DFT results

According to r2SCAN+U, vanadium(II) oxide (P4$_{2}$/mmc, No. 131) has an E(lowest non-altermagnetic order) − E(lowest altermagnetic order) of -91.7 meV per magnetic atom.
At the r2SCAN+U level, TaMoO$_{4}$ (I4$_{1}$md, No. 109) shows an E(lowest non-altermagnetic order) − E(lowest altermagnetic order) of -2.2 meV per magnetic atom.
At the r2SCAN+U level, Mn2TiO6 (P21) shows an E(lowest non-altermagnetic order) − E(lowest altermagnetic order) of -0.7 meV per magnetic atom.
At the r2SCAN+U level, copper(II) metavanadate (C2, No. 5) shows an E(lowest non-altermagnetic order) − E(lowest altermagnetic order) of -1.8 meV per magnetic atom.